DFT results

Calculations on tetragonal Bi$_{2}$NiO$_{6}$ (P4$_{2}$/mnm, No. 136) with Boltzmann equation in r²SCAN+U (remark: without scattering by spins) yield a ratio of the best direction's lattice thermal conductivity to the worst's at 300 K by the Boltzmann equation in r2SCAN+U of 1.04, a lattice thermal conductivity in its worst direction at 300 K by the Boltzmann equation in r2SCAN+U of 10.79 W/(m K), a mean lattice thermal conductivity at 300 K by the Boltzmann equation in r2SCAN+U of 10.94 W/(m K) and a mean lattice thermal conductivity in r2SCAN+U at 300 K in grains of 20 nm of 3.9 W/(m K). Calculations on orthorhombic dicalcium cuprate (Ca$_{2}$CuO$_{3}$) (Immm, No. 71) with Boltzmann equation in r²SCAN+U (remark: without scattering by spins) yield a ratio of the best direction's lattice thermal conductivity to the worst's at 300 K by the Boltzmann equation in r2SCAN+U of 1.30, a lattice thermal conductivity in its worst direction at 300 K by the Boltzmann equation in r2SCAN+U of 8.74 W/(m K) and a mean lattice thermal conductivity in r2SCAN+U at 300 K of 9.71 W/(m K). Calculations on rhombohedral SrBiFeTiO$_{6}$ (R3, No. 146) with Boltzmann equation in r²SCAN+U (remark: without scattering by spins) yield a ratio of the best direction's lattice thermal conductivity to the worst's at 300 K by the Boltzmann equation in r2SCAN+U of 1.04, a lattice thermal conductivity in r2SCAN+U at 300 K in the worst direction of 2.72 W/(m K) and a mean lattice thermal conductivity at 300 K by the Boltzmann equation in r2SCAN+U of 2.79 W/(m K). Calculations on NiV2O6 (P-1) with Boltzmann equation in r²SCAN+U (remark: without scattering by spins) yield a ratio of the best direction's lattice thermal conductivity to the worst's at 300 K by the Boltzmann equation in r2SCAN+U of 1.46, a lattice thermal conductivity in its worst direction at 300 K by the Boltzmann equation in r2SCAN+U of 4.65 W/(m K), a mean lattice thermal conductivity at 300 K by the Boltzmann equation in r2SCAN+U of 5.78 W/(m K) and a mean lattice thermal conductivity in r2SCAN+U at 300 K in grains of 50 nm of 3.6 W/(m K). With Boltzmann equation in r²SCAN+U, we obtain for pyrophanite (manganese metatitanate) (R-3, No. 148) (remark: without scattering by spins) a ratio of the best direction's lattice thermal conductivity to the worst's at 300 K by the Boltzmann equation in r2SCAN+U of 1.17, a lattice thermal conductivity in its worst direction at 300 K by the Boltzmann equation in r2SCAN+U of 7.48 W/(m K) and a mean lattice thermal conductivity in r2SCAN+U at 300 K of 8.30 W/(m K). Calculations on orthorhombic barium nickel tetrafluoride (BaNiF$_{4}$) (Cmc2$_{1}$, No. 36) with Boltzmann equation in r²SCAN+U (remark: without scattering by spins) yield a ratio of the best direction's lattice thermal conductivity to the worst's at 300 K by the Boltzmann equation in r2SCAN+U of 1.67, a lattice thermal conductivity in its worst direction at 300 K by the Boltzmann equation in r2SCAN+U of 1.16 W/(m K) and a mean lattice thermal conductivity in r2SCAN+U at 300 K of 1.57 W/(m K). Calculations on orthorhombic Ti$_{2}$VO$_{4}$ (Fdd2, No. 43) with Boltzmann equation in r²SCAN+U (remark: without scattering by spins) yield a ratio of the best direction's lattice thermal conductivity to the worst's at 300 K by the Boltzmann equation in r2SCAN+U of 1.53, a lattice thermal conductivity in its worst direction at 300 K by the Boltzmann equation in r2SCAN+U of 8.41 W/(m K) and a mean lattice thermal conductivity in r2SCAN+U at 300 K of 10.3 W/(m K). With Boltzmann equation in r²SCAN+U, we obtain for CrO(OH) (Pmn21) (remark: without scattering by spins) a ratio of the best direction's lattice thermal conductivity to the worst's at 300 K by the Boltzmann equation in r2SCAN+U of 1.58, a lattice thermal conductivity in its worst direction at 300 K by the Boltzmann equation in r2SCAN+U of 40.38 W/(m K), a mean lattice thermal conductivity at 300 K by the Boltzmann equation in r2SCAN+U of 51.04 W/(m K) and a mean lattice thermal conductivity in r2SCAN+U at 300 K in grains of 50 nm of 19.3 W/(m K). Calculations on monoclinic Cr$_{2}$O(PO$_{4}$) (C2/c, No. 15) with Boltzmann equation in r²SCAN+U (remark: without scattering by spins) yield a ratio of the best direction's lattice thermal conductivity to the worst's at 300 K by the Boltzmann equation in r2SCAN+U of 1.86, a lattice thermal conductivity in its worst direction at 300 K by the Boltzmann equation in r2SCAN+U of 5.13 W/(m K) and a mean lattice thermal conductivity in r2SCAN+U at 300 K of 6.79 W/(m K). Calculations on orthorhombic nickel(II) selenate (NiSeO$_{4}$) (Cmcm, No. 63) with Boltzmann equation in r²SCAN+U (remark: without scattering by spins) yield a ratio of the best direction's lattice thermal conductivity to the worst's at 300 K by the Boltzmann equation in r2SCAN+U of 1.43, a lattice thermal conductivity in its worst direction at 300 K by the Boltzmann equation in r2SCAN+U of 9.27 W/(m K) and a mean lattice thermal conductivity in r2SCAN+U at 300 K of 10.86 W/(m K). Calculations on monoclinic CrP$_{2}$O$_{7}$ (P2$_{1}$, No. 4) with Boltzmann equation in r²SCAN+U (remark: without scattering by spins) yield a ratio of the best direction's lattice thermal conductivity to the worst's at 300 K by the Boltzmann equation in r2SCAN+U of 1.96, a lattice thermal conductivity in its worst direction at 300 K by the Boltzmann equation in r2SCAN+U of 3.06 W/(m K) and a mean lattice thermal conductivity in r2SCAN+U at 300 K of 4.10 W/(m K). With Boltzmann equation in r²SCAN+U, we obtain for spinel CoFe2O4 (Fd-3m) (remark: without scattering by spins) a ratio of the best direction's lattice thermal conductivity to the worst's at 300 K by the Boltzmann equation in r2SCAN+U of 1.00, a lattice thermal conductivity in its worst direction at 300 K by the Boltzmann equation in r2SCAN+U of 22.41 W/(m K) and a mean lattice thermal conductivity in r2SCAN+U at 300 K of 22.41 W/(m K). In experiments on it, the thermal conductivity is 6.28 W/(m K) (inverse spinel, 298 K, approximate value). Calculations on monoclinic CuMnO$_{2}$ with Boltzmann equation in r²SCAN+U (remark: without scattering by spins) yield a ratio of the best direction's lattice thermal conductivity to the worst's at 300 K by the Boltzmann equation in r2SCAN+U of 3.05, a lattice thermal conductivity in its worst direction at 300 K by the Boltzmann equation in r2SCAN+U of 10.23 W/(m K) and a mean lattice thermal conductivity in r2SCAN+U at 300 K of 23.4 W/(m K). Calculations on murdochite-type Ni$_{6}$MnO$_{8}$ with Boltzmann equation in r²SCAN+U (remark: without scattering by spins) yield a ratio of the best direction's lattice thermal conductivity to the worst's at 300 K by the Boltzmann equation in r2SCAN+U of 1.00, a lattice thermal conductivity in its worst direction at 300 K by the Boltzmann equation in r2SCAN+U of 16.74 W/(m K) and a mean lattice thermal conductivity in r2SCAN+U at 300 K of 16.74 W/(m K). Calculations on rhombohedral Ni$_{2}$MnTi$_{3}$(AsO$_{4}$)$_{6}$ (R3, No. 146) with Boltzmann equation in r²SCAN+U (remark: without scattering by spins) yield a ratio of the best direction's lattice thermal conductivity to the worst's at 300 K by the Boltzmann equation in r2SCAN+U of 1.05, a lattice thermal conductivity in its worst direction at 300 K by the Boltzmann equation in r2SCAN+U of 1.70 W/(m K) and a mean lattice thermal conductivity in r2SCAN+U at 300 K of 1.76 W/(m K). Calculations on orthorhombic LiNiSbO4 (Imma) with Boltzmann equation in r²SCAN+U (remark: without scattering by spins) yield a ratio of the best direction's lattice thermal conductivity to the worst's at 300 K by the Boltzmann equation in r2SCAN+U of 1.60, a lattice thermal conductivity in its worst direction at 300 K by the Boltzmann equation in r2SCAN+U of 13.10 W/(m K), a mean lattice thermal conductivity at 300 K by the Boltzmann equation in r2SCAN+U of 15.76 W/(m K) and a mean lattice thermal conductivity in r2SCAN+U at 300 K in grains of 20 nm of 4.67 W/(m K).